Computed values

transition-state theory on rev-vdW-DF2//r2SCAN+rVV10 predicts that the reaction Si2H6(g) → Si2H5* + H* (dissociative adsorption) at the two atoms of one dimer (bare Si and bare Si) on clean Si(001)-2×1 with one Ge atom at the nearest top-layer site of the same type, not bonded to the site (lateral cell area of 2.36 nm²) (remark: r2SCAN+rVV10 missed its lab check on barriers) has a log10 of the rate constant in s⁻¹ from the adsorbed state at 800 °C of 10.3 and a log10 of the rate constant in s⁻¹ from the adsorbed state at 1000 °C of 10.5.
transition-state theory on rev-vdW-DF2//r2SCAN+rVV10 predicts that the reaction Si2H5* → SiH2* + SiH3* (decomposition of an adsorbed fragment; the group's SiH3 moves to a surface Si atom that is three or more bonds from its site, and its Si atom bonds to a surface Si atom that is bonded to its site) at neighbouring atoms of two dimers in one row (Si-Si2H5 and Si-H) on clean Si(001)-(2×1) apart from the reaction site (lateral cell area of 2.36 nm²) (remark: r2SCAN+rVV10 missed its lab check on barriers; a bare dimer is flat rather than buckled in some state; a spin crossing wasn't calculated; an unconfirmed saddle) has a log10 of the rate constant in s⁻¹ at 400 °C of 6.1, a log10 of the rate constant in s⁻¹ at 600 °C of 7.6, a log10 of the rate constant in s⁻¹ at 800 °C of 8.6 and a log10 of the rate constant in s⁻¹ at 1000 °C of 9.3.
transition-state theory on HSE06-D3(BJ)//r2SCAN+rVV10 gives the reaction O-H* + MgCp2 → O-Mg(C5H5)* + CpH (first ligand exchange) on α-cristobalite SiO<sub>2</sub>(101) with 4.9 single Si-OH groups per nm² (lateral cell area of 1.63 nm²) (remark: r2SCAN+rVV10 missed its lab check on barriers; the products lie above the transition state) a log10 of the rate constant in s⁻¹ from the adsorbed state at 100 °C of 8.3, a log10 of the rate constant in s⁻¹ from the adsorbed state at 200 °C of 9.2, a log10 of the rate constant in s⁻¹ from the adsorbed state at 300 °C of 9.8 and a log10 of the rate constant in s⁻¹ from the adsorbed state at 400 °C of 10.2.